ordered Ba₀.₅Sr₀.₅ZnSn in No. 164 | GGA-PBEsol (remark: doubtful) | intrinsic resistivity at 300 K: 103.9 μΩ-cm
Ba2WO4 in I4/mmm | HSE | lowest zone-center optical phonon frequency (negative if imaginary): 91.29 cm-1
NbMoS₂Se₂ in No. 38 | GFN1-xTB (tight binding) (remark: doubtful: it relaxed to a cell whose proportions differ from the given one's by over 8%) | near-Fermi-level density of states (DOS, window half-width ≈ 0.4 eV): 0.637 states/eV per atom
SrZnInAl2 in Imm2 | rSCAN | near-Fermi-level density of states (DOS, window half-width ≈ 0.2 eV): 0.215 states/eV per atom
YAcRb₂S₄ in No. 10 | GGA-PBEsol | direction-averaged hole mass mh (harmonic mean): 0.640 m_0 | Voigt–Reuss–Hill shear modulus: 24.08 GPa | Hill Young's modulus EH: 60.51 GPa | Hill-averaged Poisson ratio: 0.256 | longitudinal wave velocity of the polycrystalline aggregate: 4.098 km s⁻¹
LiH₂N in No. 113 | HSE06+D3(BJ) | calculated energy gap: 5.51 eV
Ag2CdSiSSe3 in Cm, +2% biaxial strain in the (001) plane | SevenNet-0 (machine-learned potential) | V/N: 25.9 A^3/atom
AlGa₂In₃As₆ in No. 25 | r²SCAN | calculated energy gap: 0.60 eV
AlPtHfLi in No. 216 | DFT-LDA | electron band mass: 1.92 m_0
AlInBeTeSe₃ in No. 1, at 6 GPa | HSE | calculated energy gap: 2.35 eV
In₂LaNaCl₆ in No. 146 | GGA-PBEsol | V/N: 30.8 A^3/atom
In₅Au in No. 123 | r²SCAN | V/N: 24.4 A^3/atom